Calculated properties

compound & space group & system & functional & remark & total magnetization of the cell [μ_B] & maximum atom-resolved spin moment [μ_B] \\
\hline
Zr3Ti2S10 & P-1 & Br substituting for S (site 2 of 5), 1 in 20 & rVV10 & doubtful & 0.422 & 0.095 \\